crystal & space group & method & result \\
\hline
SbAs2Se6 & C2/c & r2SCAN+rVV10 & electric field gradient V$_{zz}$ at Sb -1.33 ×10²¹ V/m²; (V$_{xx}$ − V$_{yy}$)/V$_{zz}$ at the Sb site 0.47; abs(C$_Q$) for Sb 17.4 MHz; Sb NQR frequency ν$_{NQR}$ (highest line) 5.03 MHz; electric field gradient V$_{zz}$ at As -9.04 ×10²¹ V/m²; (V$_{xx}$ − V$_{yy}$)/V$_{zz}$ at the As site 0.17 \\
ZnIn$_2$Bi & R3m, No. 160 & r2SCAN+rVV10 & electric field gradient V$_{zz}$ at Zn 1.86 ×10²¹ V/m²; (V$_{xx}$ − V$_{yy}$)/V$_{zz}$ at the Zn site 0.00; abs(C$_Q$) for Zn 5.49 MHz; Zn NQR frequency ν$_{NQR}$ (highest line) 1.65 MHz; electric field gradient V$_{zz}$ at Bi 14.5 ×10²¹ V/m²; (V$_{xx}$ − V$_{yy}$)/V$_{zz}$ at the Bi site 0.00 \\
Gd$_{16}$Ir$_4$In$_4$O & F$\bar{4}$3m, No. 216 & r2SCAN & electric field gradient V$_{zz}$ at In 9.32 ×10²¹ V/m²; (V$_{xx}$ − V$_{yy}$)/V$_{zz}$ at the In site 0.02; abs(C$_Q$) for In 174 MHz; In NQR frequency ν$_{NQR}$ (highest line) 29.0 MHz; electric field gradient V$_{zz}$ at O -0.10 ×10²¹ V/m²; (V$_{xx}$ − V$_{yy}$)/V$_{zz}$ at the O site 0.67 \\
Rb$_2$Ga$_2$O(OH)$_6$ & Aea2, No. 41 & r2SCAN & electric field gradient V$_{zz}$ at Rb 4.61 ×10²¹ V/m²; (V$_{xx}$ − V$_{yy}$)/V$_{zz}$ at the Rb site 0.84; abs(C$_Q$) for Rb 14.9 MHz; Rb NQR frequency ν$_{NQR}$ (highest line) 8.27 MHz; electric field gradient V$_{zz}$ at Ga -3.06 ×10²¹ V/m²; (V$_{xx}$ − V$_{yy}$)/V$_{zz}$ at the Ga site 0.62 \\